* Li5Cu4P6 [Immm]: DFT (r2SCAN) mean atomic volume 14.1 Å3/atom
* BaMg5Pt2 [Immm]: DFT (r2SCAN) mean atomic volume 23.6 Å3/atom